Simulation summary

1. Co2ZnGe [Fm-3m]: r2SCAN bulk modulus 187 GPa
2. rhombohedral NaCuCl2 [#166]: PBE bulk modulus 14 GPa
3. hexagonal CeNi4Zn [#187]: r2SCAN bulk modulus 143 GPa
4. cubic Ni8Zn3Ga3Sn2 [#221], spin-paired calculation: r2SCAN bulk modulus 164 GPa